Calculated properties

At the r2SCAN level, Mo2F in Pbcn shows a net magnetization of 0.0 μB per atom.